Computed values

At the r²SCAN+rVV10 with HSE06 band edges level, LaSe(100) on Cr₂O₃(101̄1) (remark: this method failed a lab check: a barrier's change between two metals on one substrate) shows an electron barrier of 1.78 eV and a hole barrier of 2.76 eV.